{"compound": "TaAu5", "space_group": "C2/m", "method": "DFT (PBEsol)", "density of states within about 0.2 eV of the Fermi level [states/eV per atom]": 0.463}